Experiment gives MgF2 (P42/mnm) a band gap of 12.2 eV. When orthorhombic magnesium difluoride (Pbcn) is calculated with hybrid DFT (HSE06), the calculated band gap is 9.57 eV.